Calculated properties

Q: What does rev-vdW-DF2 give for atomic P on the Si-terminated C49-TiSi2(021) surface (axes a < c < b, 1.2 P atoms/nm², most stable site) (remark: the real surface would probably be partly covered by its own adatoms)?
A: The z(P) − z(top atoms of clean surface) is 1.00 Å, the P–Si NN distance is 2.19 Å and the Bader charge of the phosphorus atom is -1.16 e.